Computed values

isolated Nb adatom at the B-type step (triangular microfacet) on Pd(111)
functional: PBEsol
remark: the same calculation in r2SCAN+rVV10 missed its lab check on barriers; the adatom is metastable, as it's lower once it enters or rearranges the surface; the program warned about an electronic state
diffusion barrier for hops on the terrace above the step: 0.064 eV
E_a for hopping along the step foot: 0.399 eV
hopping barrier for interlayer transport down the step, measured from the upper-edge site: 1.423 eV
ES barrier for descent by hopping, E_saddle(step) − E_saddle(terrace): 1.360 eV
exchange barrier for interlayer transport down the step, measured from the upper-edge site: 0.099 eV
saddle-point energy for step descent by exchange relative to the terrace-diffusion saddle point: 0.035 eV

the aqueous equilibrium [Bi(C6H6O7)(H2O)5]⁺ ⇌ [Bi(C6H5O7)(H2O)4] + H2O + H⁺, ligand, in any protonation state: citrate
functional: ωB97M-V/C-PCM//B3LYP-D4 with no outer waters and a literature proton hydration energy
remark: the same calculation in ωB97M-V/SMD missed its lab check
acidity constant pK_a at 25 °C: -6.1

Ti3SiC2 (space group P63/mmc), O trapped at a vacancy of C, O next to 6 Ti, including the vacancy's formation, O taken from O2 gas, removed C referred to the pure element
functional: r2SCAN+rVV10 on rescaled r2SCAN geometries
remark: not checked against measurements
solution energy E_sol excluding zero-point energy: -3.61 eV
zero-point-corrected dissolution energy (zero-point term from r²SCAN): -3.58 eV

α-cristobalite SiO2(101) with 4.9 single silanols per nm², band of the Mo-O stretch of O bonded to Mo (one mode per cell) at the reacting site before the step O-MoOCl3* + H → O-MoOCl2* + HCl (earlier: MoOCl4 binds at O-H and loses Cl as HCl), 1.6 nm² cell
functional: rev-vdW-DF2
remark: such values missed their lab check in r2SCAN+rVV10
wave number (harmonic): 1019 cm^-1

Si–Si bond oxidation by ClO⁻ in water at a SiHF-Si edge site of the H-capped Si10 cage cluster modeling Si(100), reactants plus 3 explicit H2O, etchant conc. 1 M, multistep oxidative route
functional: ωB97M-V/SMD//B3LYP-D4
remark: this method missed its lab check; only the oxidant's O transfer was searched, and its Cl transfer may be much faster
gas-phase electronic contribution to the activation free energy at 25 °C: -99.6 kJ mol⁻¹
implicit-solvent correction to the activation free energy at 25 °C: 62.1 kJ mol⁻¹
ZPE contribution to ΔG‡ at 25 °C: 11.7 kJ mol⁻¹
thermal enthalpy contribution to ΔG‡ at 25 °C: -3.2 kJ mol⁻¹
entropic contribution (−TΔS‡) to the Gibbs free energy of activation at 25 °C: 65.8 kJ mol⁻¹

Σ85 (11 7 0)[001] symmetric tilt grain boundary in bcc W
functional: PBEsol + Landauer transport
remark: the same calculation in r2SCAN missed its lab check
areal resistance: 1.13 fΩ m²
average reflection probability R: 50.8 %
area-normalized Landauer conductance: 0.4495 ×10¹⁵ S/m²

clean α-Al2O3(0001) surface, surface O atom (bonded to 3 Al, and to W of the adsorbate; 0.2 Å below the adsorbate-free surface's top heavy atom; one of 2 alike) beside the adsorbed product of the step WF5* → WF4* + F* (earlier: WF6 dissociates at its bond to F), at a coverage of 0.73/nm²
functional: r2SCAN ΔSCF on r2SCAN+rVV10 geometries
remark: its lab check passed, but had no case like this; the product may have lower forms
O 1s binding energy (referenced to the vacuum level of the adsorbate-free surface, calibrated to one measured line): 537.06 eV
XPS chemical shift of O 1s from the substrate component: 1.73 eV
initial-state term of ΔE_B(O 1s) relative to the substrate line: 1.77 eV
relaxation contribution to the O 1s chemical shift with respect to the substrate peak: -0.04 eV

bare Ru(0001), gain peak (mostly the C-C stretch of CH bonded to two C and Ru) in the infrared difference spectrum (after less before, reacting groups only, field normal to the surface, 20 cm-1 line width) of the step aniline → NHPh* + H* (aniline dissociates at a bond to H), 1.0 nm² cell
functional: r2SCAN+rVV10
remark: not checked against measurements; the product may have lower forms
IR intensity gained per cell (single-line equivalent at equal height): 1.4 km/mol

4H-carborundum, substitutional phosphorus impurity at the carbon site next to hydrogen in an interstitial position, quasi-cubic (k) C site, total magnetic moment 1 μB for q = +1 and 0 μB for q = 0, metastable configuration for q = +1
functional: DD-r2SCAN + one-dimensional multiphonon theory with HSE06 coupling
remark: one charge is never the lowest (negative U); other routes probably dominate; such values missed their lab check badly, and real capture can be far faster
direct multiphonon electron capture cross-section at room temperature, charge state +1: 1.4e-23 cm²

Si–Si bond-breaking reaction of OH⁻ with SiH3-SiH3, a cluster model for silicon, in water, etchant 1 mol dm⁻³, 1 additional explicit solvent water, associative mechanism
functional: r2SCAN-D4/SMD//B3LYP-D4
remark: this method missed its lab check; the change with temperature is unreliable; with so few waters the barrier may be far off
log10 of the pseudo-first-order Eyring rate constant per bond in s⁻¹ at 80 °C and 1 mol/L etchant: 6.7

β-gallium sesquioxide, substitutional iron impurity at the gallium site next to a substitutional zirconium impurity at the gallium site, charge +1, spin 5/2, on the Ga site with 6 O at a mean 2.00 Å and the Ga site with 6 O at a mean 2.00 Å, about C1 symmetry, nucleus: Zr with 6 O at 2.01 to 2.17 Å, part of the defect, 3.13 Å from the atom with the most spin
functional: PBEsol on HSE06 geometries
remark: hardly checked against measurements for such a metal; the isotropic part is numerically unsure by about 3 MHz; the isotropic part lacks core polarization
⁹¹Zr isotropic hyperfine coupling constant: -2.19 MHz

wurtzite aluminium nitride, substitutional boron impurity at the aluminum site next to a substitutional scandium impurity at the aluminum site, global-minimum configuration found for each charge state
functional: HSE06
remark: not checked against measurements
lowest principal value of the defect elastic dipole, q = -1, Fermi energy at the valence-band maximum (expansion positive): -12.2 eV
intermediate principal value of the elastic dipole tensor (positive = expansive) for charge state -1, Fermi level at the VBM: 2.1 eV
largest principal value of the elastic dipole tensor in charge state -1 with the Fermi level at the VBM (positive for lattice expansion): 6.5 eV